{"compound": "unsupported (110) slab of rutile SnO2 (space group P42/mnm) containing 6 cation layers", "system": "p(2×1), clean surfaces, 2 substitutional Al at Sn sites with 1 O vacancy per 43 Å² cell, dopants in the surface cation layer", "method": "LDA on r2SCAN+rVV10 geometries", "remark": "the same calculation in r2SCAN+rVV10 missed its lab check", "E(Al in the given layer) − E(Al at the film center) [eV per Al]": -0.167}
{"compound": "a free-standing (111) film of 6 cation layers cut from monoclinic (P21/c) ZrO2", "system": "bare, doped with 2 Al for Zr and 1 O vacancy per 49 Å² cell, dopants in the second cation layer", "method": "PBEsol on r2SCAN+rVV10 geometries", "remark": "the same calculation in r2SCAN+rVV10 missed its lab check", "E(Al in the given layer) − E(Al at the film center) [eV per Al]": -0.383}